formula	system	theory	remark	result
dehydrated amorphous SiO2 with strained, exposed Si sites and 1.4 free OH/nm²	C atom (bonded to 3 H and Si; C-Si 1.86 Å; one of 2 alike) of intact adsorbed SiMe3(OEt), adsorbed at a surface density of 0.69 × 10¹⁴ per cm²	HSE06 ΔSCF on r²SCAN+rVV10 geometries	its lab check passed, but had no case like this; one small patch, and a learned potential made the glass; the surface is metastable, as it has a lower form	C 1s core-electron binding energy (CEBE) from the adsorbate-free substrate's vacuum level on a scale anchored to one measured line 290.63 eV
Si(110), with one H on each top Si atom	C atom (in C2H5; bonded to 3 H and C) of reacted C2H4 (turned into C2H5 (with H from the slab, on Si)), coverage 0.80 per nm²	PBEsol ΔSCF on r²SCAN+rVV10 geometries	other products may be lower	C 1s core-electron binding energy (CEBE) from the adsorbate-free substrate's vacuum level on a scale anchored to one measured line 289.42 eV
adsorbate-free Rh(111)	C atom (bonded to 3 H and C; one of 2 alike) of intact adsorbed AlMe2(OiPr), adsorbed at a surface density of 1.01 × 10¹⁴ per cm²	r²SCAN ΔSCF on r²SCAN+rVV10 geometries	its lab check passed, but had no case like this; partly dissociated, with a bond stretched by over 18%; at best metastable, as a reacted form is lower	C 1s binding energy (referenced to the Fermi level, calibrated to one measured line) 284.31 eV
bare Co(0001)	C atom (in C2H5S; bonded to 2 H, C and S) of the adsorbed product of the step EtSH → SEt* + H* (EtSH dissociates at a bond to H), coverage 1.19 per nm²	r²SCAN ΔSCF on r²SCAN+rVV10 geometries	its lab check passed, but had no case like this; the product may have lower forms	C 1s binding energy (referenced to the Fermi level, calibrated to one measured line) 284.92 eV
H/Si0.5Ge0.5(100)-(2×1) with two H per dimer, one on each atom	C atom (in C2H2F3O2; bonded to 3 F and C) of reacted CF3COOH (turned into C2H2F3O2 (with H from the slab, on Si)), adsorbed at a surface density of 0.82 × 10¹⁴ per cm²	PBEsol ΔSCF on r²SCAN+rVV10 geometries	one random arrangement of the alloy; other products may be lower	C 1s core-electron binding energy (CEBE) from the adsorbate-free substrate's vacuum level on a scale anchored to one measured line 296.85 eV
Mo(110)-(2×1) with 0.5 ML of O in threefold hollow sites	C atom (bonded to H, 2 C and Hf; one of 10 alike) of intact adsorbed HfCp2Me2, adsorbed at a surface density of 0.89 × 10¹⁴ per cm²	r²SCAN ΔSCF on r²SCAN+rVV10 geometries	its lab check passed, but had no case like this; at best metastable, as a reacted form is lower; the hole is probably overscreened in this small cell; a charge-transfer final state, so the main line may lie higher	C 1s binding energy (referenced to the Fermi level, calibrated to one measured line) 285.39 eV
4H-SiC(0001):OH (all top Si atoms singly terminated)	C atom (in C6H18HfN3; bonded to 3 H and N; one of 6 alike) of the adsorbed product of the step O-H* + Hf(NMe2)4 → O-Hf(NMe2)3* + HNMe2, adsorbed at a surface density of 1.02 × 10¹⁴ per cm²	r²SCAN ΔSCF on r²SCAN+rVV10 geometries	its lab check passed, but had no case like this; an idealized termination; the product may have lower forms	C 1s core-electron binding energy (CEBE) from the adsorbate-free substrate's vacuum level on a scale anchored to one measured line 290.00 eV; binding energy offset of the carbon 1s photoemission peak from the substrate's own peak 2.35 eV; C 1s CLS in the initial-state approximation, relative to the substrate peak 0.50 eV; C 1s final-state shift vs. the substrate line 1.85 eV
adsorbate-free Ru(0001)	C atom (bonded to 3 H and S) of intact adsorbed MeSH, adsorbed at a surface density of 0.99 × 10¹⁴ per cm²	PBEsol ΔSCF on r²SCAN+rVV10 geometries	its lab check passed, but had no case like this; at best metastable, as a reacted form is lower	C 1s binding energy (referenced to the Fermi level, calibrated to one measured line) 284.90 eV
adsorbate-free W(110)	C atom (in C8H13Pt; bonded to H and 2 C) of reacted Pt(MeCp)Me3 (split into C8H13Pt (on W) and CH3 (on W)), adsorbed at a surface density of 0.88 × 10¹⁴ per cm²	PBEsol ΔSCF on r²SCAN+rVV10 geometries	its lab check passed, but had no case like this; other products may be lower	C 1s binding energy (referenced to the Fermi level, calibrated to one measured line) 283.73 eV
adsorbate-free Ir(111)	C atom (bonded to 3 H and N; one of 8 alike) of intact adsorbed Hf(NMe2)4, adsorbed at a surface density of 0.98 × 10¹⁴ per cm²	RPBE ΔSCF on r²SCAN+rVV10 geometries	its lab check passed, but had no case like this	C 1s binding energy (referenced to the Fermi level, calibrated to one measured line) 284.64 eV
pristine AlN (10-10) facet	C atom (bonded to 3 H and N; one of 2 alike) of intact adsorbed HNMe2, adsorbed at a surface density of 1.08 × 10¹⁴ per cm²	PBEsol ΔSCF on r²SCAN+rVV10 geometries	its lab check passed, but had no case like this	C 1s core-electron binding energy (CEBE) from the adsorbate-free substrate's vacuum level on a scale anchored to one measured line 291.39 eV
gaseous triisopropoxooxovanadium (VO(OiPr)3)	C atom (bonded to H, O and 2 C; one of 3 alike), isolated-molecule calculation	RPBE ΔSCF on r²SCAN+rVV10 geometries	its lab check passed, but lacked some of these elements	binding energy E_b of the carbon 1s level with respect to the vacuum level on a scale anchored to one measured peak 291.82 eV; C 1s BE shift from C with 4 bonded H neighbors in CH4 vapor 0.98 eV